Computed values

CdPd (Pm-3m) (at the lattice parameters of PdIn) was studied in TM (remark: doubtful), where its average vF equals 7.660 10⁵ m/s. Within r²SCAN, BIn2N4Sc (C2/m) is found to have a calculated direct band gap of 0.688 eV. PbSn5Te6 (P-31m) was studied in LDA, where its DOS near EF (about ±0.4 eV) equals 0.205 states/eV per atom, its Hill shear modulus equals 20.71 GPa, its VRH-averaged elastic modulus E equals 53.83 GPa, its highest Γ-point phonon frequency of the simulation cell equals 133.7 1/cm, its Poisson's ratio (Voigt–Reuss–Hill average) equals 0.300 and its longitudinal sound velocity vl (polycrystalline) equals 3.236 km s⁻¹. Within GGA-PBEsol, CPd2V2 (R-3m) is found to have a calculated bandgap energy of 0.0 eV. Within GGA-PBEsol, GaLa2Pd (Amm2) is found to have a volume per atom of 25 Å³/atom. ZrTaAlC (Cm) was studied in WC, where its calculated bandgap energy equals 0.0 eV. RbTl2InBr4 (P2/m) was studied in PET-MAD-S 1.6 (machine-learned potential), where its Hill shear modulus equals 5.96 GPa, its VRH-averaged elastic modulus E equals 16.04 GPa, its Poisson's ratio (Voigt–Reuss–Hill average) equals 0.346, its longitudinal sound velocity vl (polycrystalline) equals 2.234 km s⁻¹, its aggregate shear-wave velocity VS equals 1.083 km s⁻¹ and its Debye temperature (elastic) equals 107.8 K. Within r²SCAN, AlMg3Ti4 (P4/mmm) (at the lattice parameters of Mg3Sc4Al) (remark: doubtful: two programs disagree under PBEsol) is found to have a max. atomic spin moment ms of 1.175 μB. CsNaO (P4/nmm) was studied in HSE, where its calculated bandgap energy equals 2.6 eV. AgAlF6 (R-3) was studied in SevenNet-0 (machine-learned potential), where its Hill shear modulus equals 21.61 GPa, its VRH-averaged elastic modulus E equals 52.86 GPa, its c11 equals 53.94 GPa, its c12 equals 3.78 GPa, its c13 equals 30.48 GPa and its c33 equals 76.14 GPa. Within r²SCAN, Al2PSb (R3m) (-3% biaxial strain in the (10-10) plane) is found to have a volume per atom of 24 Å³/atom. ordered In0.5Al0.5As0.25P0.75 (P-4m2) was studied in LDA, where its E_form equals -0.4 eV/atom. CuSnZr (P6_3mc) was studied in PET-OMat-S (machine-learned potential), where its E_form equals -0.4 eV/atom. BeTe2Zn (Pmn2_1) was studied in GGA-PBEsol, where its CBM effective mass equals 0.37 m₀. Within GAM, B4TiW3 (Pmm2) is found to have a DOS near EF (about ±0.2 eV) of 0.337 states/eV per atom. Within PET-OMAD-S (machine-learned potential), AlAsP4Sb4 (I-4m2) (at the lattice parameters of In4AlP4As) (remark: without LO-TO splitting) is found to have a maximum zone-center phonon frequency (no LO-TO splitting) of 493 1/cm. Within PET-MAD-S 1.6 (machine-learned potential), Cu3TaS3Te (R3m) is found to have a volume per atom of 22 Å³/atom. CaCl2N2 (C2/m) (+2.4% isotropic strain within the (001) plane) was studied in rVV10, where its E(ε) − E(0) equals 2.924 meV per atom and its average in-plane stress (tensile positive) equals 0.769 GPa. TiPd4 (I4/m) was studied in GGA-PBEsol (remark: without LO-TO splitting), where its maximum zone-center phonon frequency (no LO-TO splitting) equals 200 1/cm. Mg2SSe4TeZn4 (C2/m) was studied in HISS (remark: doubtful), where its calculated direct band gap equals 0.548 eV. ordered Na0.5Li1.5BeTe1.5S0.5 (Cm) was studied in optB88-vdW (remark: doubtful: it includes the strain energy of another functional's geometry), where its energy relative to the composition-weighted average of NaLi3Be2S4 and NaLi3Be2Te4 in their Cm forms equals 10.97 meV per atom. SnSi3 (P-3m1) (at 3 GPa) was studied in PET-OMat-S (machine-learned potential), where its mean phonon thermal conductivity κph at a temperature of 300 K equals 34.76 W/(m·K), its κL (⊥ c, 300 K) equals 39.03 W/(m·K), its lattice thermal conductivity in the c direction at room temperature equals 26.21 W/(m·K) and its isotopically pure lattice thermal conductivity κ_pure at room temperature, averaged over x, y and z equals 37.54 W/(m·K). Within HSE06+D3(BJ), ordered Al0.25Ga0.75Se2 (P1) is found to have a calculated bandgap energy of 1.5 eV. Within GGA-PBEsol, Cu2GeSeTe2 (Cmc2_1) is found to have a bulk modulus B0 of 61 GPa.